Computed values

wurtzite GaN, Cd(Ga)-Mn(Ga) pair, charge 0, spin 3/2, about Cs symmetry, nucleus: Ga with 4 N at 1.89 to 2.01 Å, 3.24 Å from the atom with the most spin, mean of 2 alike; DD-PBE0 on HSE06 geometries (remark: the isotropic part lacks core polarization); isotropic hyperfine parameter a(⁶⁹Ga): 24.8 MHz; ⁶⁹Ga anisotropic hyperfine parameter b (A∥ = a + 2b): 1.54 MHz